HSEsol predicts that CsTlSn2Se6 in P1 has a net moment of 0.0 μB per atom.